Computed values

formula; symmetry; theory; remark; result; experiment
tetragonal ScRuCo₂C; P4/mmm, No. 123; MACE-MPA-0 (machine-learned potential); -; "elastic modulus C44 74.43 GPa; Poisson's ratio (Voigt–Reuss–Hill average) 0.289; polycrystalline P-wave velocity 6.137 km/s; transverse acoustic velocity vT in polycrystalline form 3.344 km/s; θD^el 486.6 K"; -
rhombohedral Co₄PtNi₂; R3m, No. 160; MACE-MPA-0 (machine-learned potential); -; "elastic modulus C44 86.57 GPa; Poisson's ratio (Voigt–Reuss–Hill average) 0.286; polycrystalline P-wave velocity 5.553 km/s; transverse acoustic velocity vT in polycrystalline form 3.041 km/s; θD^el 442.0 K"; -
trigonal Ba₂SrBi₂; P3̄m1, No. 164; MACE-MPA-0 (machine-learned potential); -; "elastic modulus C44 10.63 GPa; frequency of the highest optical mode at Γ in the computed cell 95.00 cm⁻¹; Poisson's ratio (Voigt–Reuss–Hill average) 0.357; polycrystalline P-wave velocity 2.161 km/s; transverse acoustic velocity vT in polycrystalline form 1.019 km/s; θD^el 95.15 K"; -
tetragonal Mg₆AuZn; I4/mmm, No. 139; MACE-MPA-0 (machine-learned potential); -; "elastic modulus C44 31.20 GPa; Poisson's ratio (Voigt–Reuss–Hill average) 0.323; polycrystalline P-wave velocity 4.004 km/s; transverse acoustic velocity vT in polycrystalline form 2.047 km/s; θD^el 250.0 K"; -
rhombohedral Sc₄RhAu₂Ag; R3̄m, No. 166; SevenNet-0 (machine-learned potential); -; "elastic modulus C44 9.79 GPa; Poisson's ratio (Voigt–Reuss–Hill average) 0.442; polycrystalline P-wave velocity 3.596 km/s; transverse acoustic velocity vT in polycrystalline form 1.158 km/s; θD^el 146.3 K"; -
tetragonal Sr₂RhAuC; P4/mmm, No. 123; PET-OMat-S (machine-learned potential); -; "elastic modulus C44 13.84 GPa; Poisson's ratio (Voigt–Reuss–Hill average) 0.297; polycrystalline P-wave velocity 3.784 km/s; transverse acoustic velocity vT in polycrystalline form 2.033 km/s; θD^el 236.1 K"; -
tetragonal Sn₃AsTe₂; I4/mmm, No. 139; DFT (LDA); -; "elastic modulus C44 12.37 GPa; Poisson's ratio (Voigt–Reuss–Hill average) 0.319"; -
trigonal Pt₇Ag₂; P3̄1m, No. 162; EAM (force field); -; "elastic modulus C44 54.32 GPa; Poisson's ratio (Voigt–Reuss–Hill average) 0.385; polycrystalline P-wave velocity 4.147 km/s; transverse acoustic velocity vT in polycrystalline form 1.790 km/s; θD^el 243.7 K"; -
CaMgAl; P-62m; MACE-MPA-0 (machine-learned potential); doubtful: it relaxed to a cell whose proportions differ from the given one's by over 8%; "elastic modulus C44 35.90 GPa; Poisson's ratio (Voigt–Reuss–Hill average) 0.244; polycrystalline P-wave velocity 5.666 km/s; transverse acoustic velocity vT in polycrystalline form 3.299 km/s; θD^el 370.1 K"; -
rhombohedral ordered Rb₂Se₀.₅Te₀.₅; R3̄m, No. 166; PET-MAD-S 1.6 (machine-learned potential); -; "elastic modulus C44 7.03 GPa; Poisson's ratio (Voigt–Reuss–Hill average) 0.297; polycrystalline P-wave velocity 2.607 km/s; transverse acoustic velocity vT in polycrystalline form 1.400 km/s; θD^el 128.8 K"; -
hexagonal lutetium sesquioxide; -; MACE-MPA-0 (machine-learned potential); -; "elastic modulus C44 89.21 GPa; Poisson's ratio (Voigt–Reuss–Hill average) 0.350; polycrystalline P-wave velocity 4.789 km/s; transverse acoustic velocity vT in polycrystalline form 2.301 km/s; θD^el 330.2 K"; Lu2O3 (Mn2O3 type, Ia-3): Poisson's ratio = 0.287 (polycrystal, 293 K, 96% dense, resonance), longitudinal speed of sound = 5.073 km/s (polycrystal, 293 K, 96% dense, resonance), transverse speed of sound = 2.772 km/s (polycrystal, 293 K, 96% dense, resonance), Debye temperature = 376.1 K (polycrystal, 293 K, from elastic constants, 96% dense)
trigonal Ga₈N₃As₄Sb; P3m1, No. 156; PET-MAD-S 1.6 (machine-learned potential); -; "elastic modulus C44 36.52 GPa; Poisson's ratio (Voigt–Reuss–Hill average) 0.304"; -
trigonal Rb₂PtC₆N₆; P3̄1m, No. 162; SevenNet-l3i5+D3(BJ) (machine-learned potential); -; "elastic modulus C44 8.69 GPa; Poisson's ratio (Voigt–Reuss–Hill average) 0.362; polycrystalline P-wave velocity 3.004 km/s; transverse acoustic velocity vT in polycrystalline form 1.397 km/s; θD^el 164.1 K"; -
TeAsCl; P3m1; PET-MAD-S 1.6+D3(BJ) (machine-learned potential); -; "elastic modulus C44 15.89 GPa; Poisson's ratio (Voigt–Reuss–Hill average) 0.237"; -
cubic ZrMnCu₄; F4̄3m, No. 216; DFT (LDA); -; "elastic modulus C44 66.96 GPa; frequency of the highest optical mode at Γ in the computed cell 360.9 cm⁻¹; largest on-site spin moment 3.325 μ_B; spin-orbit-induced magnetic anisotropy energy (positive for an easy axis) 0.000 meV/atom; magnetocrystalline anisotropy energy density (positive for an easy axis) 0.000 MJ/m³; local orbital moment on the most magnetic species 0.036 μ_B"; -
tetragonal Sc₃MnNi₂; P4/mmm, No. 123; MACE-MPA-0 (machine-learned potential); -; "elastic modulus C44 40.24 GPa; Poisson's ratio (Voigt–Reuss–Hill average) 0.270; polycrystalline P-wave velocity 4.750 km/s; transverse acoustic velocity vT in polycrystalline form 2.668 km/s; θD^el 348.1 K"; -
hexagonal CaPtO₃; P6₃22, No. 182; SevenNet-0 (machine-learned potential); -; "elastic modulus C44 33.85 GPa; frequency of the highest optical mode at Γ in the computed cell 613.3 cm⁻¹; Poisson's ratio (Voigt–Reuss–Hill average) 0.348; polycrystalline P-wave velocity 4.431 km/s; transverse acoustic velocity vT in polycrystalline form 2.138 km/s; θD^el 295.4 K"; -
tetragonal Y₃NbRu₄; P4/mmm, No. 123; PET-OMat-S (machine-learned potential); -; "elastic modulus C44 40.21 GPa; Poisson's ratio (Voigt–Reuss–Hill average) 0.314; polycrystalline P-wave velocity 4.919 km/s; transverse acoustic velocity vT in polycrystalline form 2.563 km/s; θD^el 321.4 K"; -
RuCo2Cu; I-4m2; MACE-MPA-0 (machine-learned potential); -; "elastic modulus C44 125.5 GPa; Poisson's ratio (Voigt–Reuss–Hill average) 0.297; polycrystalline P-wave velocity 5.663 km/s; transverse acoustic velocity vT in polycrystalline form 3.042 km/s; θD^el 441.5 K"; -
Pb2CdSnTe4; R3m; DFT-PBEsol; -; "elastic modulus C44 23.02 GPa; Poisson's ratio (Voigt–Reuss–Hill average) 0.323; polycrystalline P-wave velocity 3.098 km/s; transverse acoustic velocity vT in polycrystalline form 1.586 km/s; θD^el 168.2 K"; -
tetragonal ordered Hg₀.₅Zn₀.₅S; I4̄2d, No. 122; PET-OMAD-S (machine-learned potential); -; "elastic modulus C44 33.89 GPa; Poisson's ratio (Voigt–Reuss–Hill average) 0.341; polycrystalline P-wave velocity 3.984 km/s; transverse acoustic velocity vT in polycrystalline form 1.956 km/s; θD^el 233.4 K"; -
tetragonal Ca₂Mg₃La; P4/mmm, No. 123; MACE-MPA-0 (machine-learned potential); -; "elastic modulus C44 26.46 GPa; Poisson's ratio (Voigt–Reuss–Hill average) 0.249; polycrystalline P-wave velocity 4.421 km/s; transverse acoustic velocity vT in polycrystalline form 2.557 km/s; θD^el 268.4 K"; -
tetragonal MnFe₂Ni₂; P4/mmm, No. 123; MEAM (force field); doubtful: it relaxed to a cell whose proportions differ from the given one's by over 8%; "elastic modulus C44 70.85 GPa; Poisson's ratio (Voigt–Reuss–Hill average) 0.342; polycrystalline P-wave velocity 5.537 km/s; transverse acoustic velocity vT in polycrystalline form 2.717 km/s; θD^el 400.6 K"; -
tetragonal FeNi₄Pt₄; I4/mmm, No. 139; EAM (force field); -; "elastic modulus C44 81.58 GPa; frequency of the highest optical mode at Γ in the computed cell 252.9 cm⁻¹; mixing enthalpy with respect to I4/mmm Fe₅Pt₄ and I4/mmm Ni₅Pt₄ 2.096 meV/atom; Poisson's ratio (Voigt–Reuss–Hill average) 0.375; polycrystalline P-wave velocity 4.147 km/s; transverse acoustic velocity vT in polycrystalline form 1.853 km/s"; -